Calculated properties

* Ni5Pd3B4 (Cm): rSCAN (remark: doubtful: it includes the strain energy of another functional's geometry) Pd2B–Ni2B mixing energy (Pnnm endmembers as reference) 88.53 meV atom⁻¹